Simulation summary

Crystal & Case & Theory & Remark & Result \\
\hline
the aqueous oxidation of the Ge-Si bond of Ge(SiH3)(OH)F-SiH3 (a cluster model of SiGe) by HO2⁻ & 3 further explicit waters, etchant at 1 mol/L, multistep oxidation & ωB97M-V/C-PCM//B3LYP-D4 & this method missed its lab check; no saddle was found, so a constrained structure stands in for it & Gibbs energy of the first transition state relative to the separated reactants (Si-O forms, 25 °C) 11.4 kJ/mol; Gibbs energy of the second transition state relative to the separated reactants (Ge-Si breaks, 25 °C) -24.5 kJ/mol \\
Si–Ge oxidation reaction between HO2⁻ and the SiH2(GeH3)–GeH3 molecular cluster model of SiGe in aqueous solution & non-concerted oxidation, 1 mol dm⁻³ etchant, no further explicit water molecules & LC-ωPBE-D3(BJ)/SMD//B3LYP-D4 & this method missed its lab check; no saddle was found, so a constrained structure stands in for it; with so few waters the separated reactants lie too high, so the etchant seems too reactive & Gibbs energy of the first transition state relative to the separated reactants (Si-O forms, 25 °C) 31.9 kJ/mol \\
HF2⁻ attack on the Si-C bond of SiF3-CH=CH2 in water, a cluster model of pristine or plasma-treated low-k dielectric & associative pathway, 3 additional explicit waters, etchant concentration 1 mol/L & DLPNO-CCSD(T)/CBS//B3LYP-D4 plus ωB97M-V/SMD solvation & this method missed its lab check; no saddle was found, so a constrained structure stands in for it & Gibbs energy of the first transition state relative to the separated reactants (Si-F forms, 25 °C) 31.4 kJ/mol \\
cleavage of the Si–Cl bond in Si(SiH3)3–Cl (a cluster model of halogen-etched silicon) by HF in aqueous solution & associative pathway, 3 additional explicit waters, etchant concentration 1 mol/L & r2SCAN-D4/SMD//B3LYP-D4 & this method missed its lab check & Gibbs energy of the first transition state relative to the separated reactants (Si-F forms and H transfer, 25 °C) 28.6 kJ/mol; Gibbs energy of the intermediate relative to the separated reactants (adduct, 25 °C) 16.2 kJ/mol; Gibbs energy of the product complex relative to the separated reactants (25 °C) -2.8 kJ/mol \\
the aqueous cleavage of the In-P bond of In(OH)2(H2O)-PH2 (a cluster model of InP) by HCl & 3 further explicit waters, etchant at 1 mol/L, its parts already together, a path on which the metal first binds the new group & PBE0-D3(BJ)/SMD//B3LYP-D4 & this method missed its lab check; includes the metal's uptake of water; the metal may hold too few waters & Gibbs energy of the first transition state relative to the separated reactants (In-Cl forms and In-O breaks, 25 °C) -27.6 kJ/mol \\
aqueous cleavage of the Ge-Ge bond of Ge(OH)2-Ge on an edge of a ten-atom cage cut from germanium and capped with H, as on a (100) face (a cluster model of germanium) by water & in neat water with 3 additional explicit waters, direct route without adduct formation & ωB97M-V/C-PCM//B3LYP-D4 & this method missed its lab check; no saddle was found, so a constrained structure stands in for it & Gibbs energy of the first transition state relative to the separated reactants (Ge-O forms and Ge-Ge breaks, 25 °C) 130.4 kJ/mol \\
Si-O bond-breaking reaction between the SiON model cluster Si(OH)3-OSi(NH2)3 and water in aqueous solution & associative reaction in pure water with 3 more waters included explicitly & PBE0-D3(BJ)/SMD//B3LYP-D4 & this method missed its lab check; in ωB97M-V/SMD it lies below a neighboring minimum, so is no barrier from that side & Gibbs energy of the first transition state relative to the separated reactants (Si-O forms, 25 °C) 56.3 kJ/mol \\
the aqueous cleavage of the Si-N bond of SiF3-N(SiH3)2 (a cluster model of silicon nitride) by F⁻ & 4 further explicit waters, etchant at 1 mol/L, associative path & r2SCAN-D4/SMD//B3LYP-D4 & this method missed its lab check; no saddle was found, so a constrained structure stands in for it; in ωB97M-V/SMD it lies below a neighboring minimum, so is no barrier from that side & Gibbs energy of the first transition state relative to the separated reactants (Si-F forms, 25 °C) 26.5 kJ/mol \\